Computed values

Compound; Case; Functional; Remark; Ground-state Bader charge of I [e]; Final-state partial charge on I from Bader analysis, including the charge of the core hole [e]; Extra electrons in the adsorbate's Bader volumes with the core hole relative to the ground state (overestimate of charge transfer)
amorphous Al2O3 with 7.2 OH per nm²; "I atom (no bond to the surface; accepting 3 H bonds from O) of reacted SiI4 (split into I3Si (on O) and I (with no bond to the surface)), coverage 0.90 per nm²"; r2SCAN on r2SCAN+rVV10 geometries; "one small patch, and a learned potential made the glass; the surface is metastable, as it has a lower form; other products may be lower"; -0.67; 0.09; 0.19